r2SCAN meta-GGA gives TaVC [P3m1] (partner: Al(001)) a work of adhesion to Al(001) by r2SCAN of 3.05 J/m² and a wetting ratio with Al(001) by r2SCAN of 1.42.